Computed values

Q: What does r2SCAN give for Sn₂ReMoS₈ (space group P3m1)?
A: The mean density of states in a window of roughly ±0.4 eV centred on E_F is 0.189 states/eV per atom.